HSE06 on r2SCAN+rVV10 geometries run on vacuum-separated HfO2 (011) slab containing 8 cation planes and constructed from the non-centrosymmetric orthorhombic structure (space group Pca2_1), biaxially strained by +3%, positive and negative faces capped with OH⁻ and H⁺ respectively, 1 of each per 39 Å² cell, polar axis [001] (remark: not checked against measurements) finished: surface energy σ (mean of both faces, relative to the equally strained crystal and free H2O at 0 K) = 1.16 J m⁻², energy relative to the bulk monoclinic (P21/c) phase without strain and free H2O at 0 K = 490.6 meV per cation, parent-crystal energy at the film's strain, referenced to the bulk monoclinic P21/c phase at zero strain = 132.7 meV per cation
PBEsol on r2SCAN+rVV10 geometries run on substrate-free ZrO2 film 5 cation layers thick, cut parallel to the (100) plane of the monoclinic P21/c crystal, clean surface (remark: not checked against measurements) finished: surface energy σ (mean of both faces) = 1.83 J m⁻², energy above the bulk monoclinic (P21/c) polymorph = 633.0 meV per cation, unsigned vacuum potential jump ΔV_vac between opposite faces = 0.23 eV
PBEsol on r2SCAN+rVV10 geometries run on self-supporting (100)-cut sheet of tetragonal anatase (I41/amd) TiO2 made up of 8 layers of cations, 2×1 supercell, 4 HCl adsorbed on each surface per 72 Å² cell (remark: not checked against measurements) finished: surface energy σ (mean of both faces, relative to the crystal and free HCl at 0 K) = -0.23 J m⁻², binding energy per adsorbed HCl relative to the pristine film (negative for favorable binding) = -1.034 eV
r2SCAN on r2SCAN+rVV10 geometries run on a free-standing (110) film of 12 cation layers cut from cubic (fluorite, Fm-3m) CeO2, bare (remark: not checked against measurements) finished: surface energy σ (mean of both faces) = 1.22 J m⁻², energy relative to the bulk cubic (fluorite, Fm-3m) phase = 263.9 meV per cation, unsigned vacuum potential jump ΔV_vac between opposite faces = 0.00 eV
one-shot HSE06 on r2SCAN+rVV10 orbitals and geometries run on vacuum-separated Hf0.5Zr0.5O2 (011) slab containing 8 cation planes and constructed from the non-centrosymmetric orthorhombic structure (space group Pca2_1), polar axis along c, alternating Hf and Zr planes, 1 NH2⁻ adsorbed on the positive surface and 1 H⁺ on the negative surface per 37 Å² cell (remark: not checked against measurements) finished: surface energy σ (mean of both faces, relative to the crystal and free NH3 at 0 K) = 1.22 J m⁻², relative energy ΔE taking the bulk m-phase (P21/c) and isolated NH3 at 0 K as zero = 421.7 meV per cation, bulk energy difference ΔE, parent phase minus monoclinic (P21/c) phase = 66.1 meV per cation
optB88-vdW//rev-vdW-DF2 run on orthorhombic IrSi (space group Pnma), (010) surface, axes: 5.6 × 3.3 × 6.3 Å (remark: not checked against measurements) finished: surface energy σ = 1.98 J m⁻²
r2SCAN on r2SCAN+rVV10 geometries run on free-standing wurtzite (P6_3mc) AlN(11-20) slab with 10 cation layers, 1 HF adsorbed on each surface per 27 Å² cell (remark: not checked against measurements) finished: surface energy σ (mean of both faces, relative to the crystal and free HF at 0 K) = 0.64 J m⁻², ΔE vs. bulk WZ (P63mc) + free HF at 0 K = 106.4 meV per cation, binding energy per adsorbed HF relative to the pristine film (negative for favorable binding) = -3.173 eV
rev-vdW-DF2 run on monoclinic AlCu (space group C2/m), (310) surface, outer planes as cut: Cu/Al/Cu/Cu at depths of 0.0/0.3/0.6/0.8 Å, axes: 12.1 × 4.1 × 6.9 Å (remark: not checked against measurements) finished: surface energy σ (at mid-range chemical potentials) = 1.66 J m⁻², surface energy σ (Al-poor limit) = 1.65 J m⁻², surface energy σ (Al-rich limit) = 1.68 J m⁻²
one-shot HSE06 on r2SCAN+rVV10 orbitals and geometries run on a free-standing (010) film of 9 cation layers cut from β (C2/m) Ga2O3, indexed on a 12.2 × 3.0 × 5.8 Å cell, bare (remark: not checked against measurements) finished: surface energy σ (mean of both faces) = 1.45 J m⁻², energy relative to the bulk β (C2/m) phase = 347.6 meV per cation
r2SCAN on r2SCAN+rVV10 geometries run on a free-standing (100) film of 6 cation layers cut from θ (C2/m) Al2O3, indexed on a 11.8 × 2.9 × 5.6 Å cell, at -2% biaxial strain, bare (remark: not checked against measurements) finished: surface energy σ (mean of both faces, relative to the equally strained crystal) = 0.71 J m⁻², energy relative to the bulk α (corundum, R-3c) phase without strain = 194.2 meV per cation, energy of the equally strained crystal that it was cut from relative to the bulk α (corundum, R-3c) phase without strain = 78.0 meV per cation, unsigned vacuum potential jump ΔV_vac between opposite faces = 0.00 eV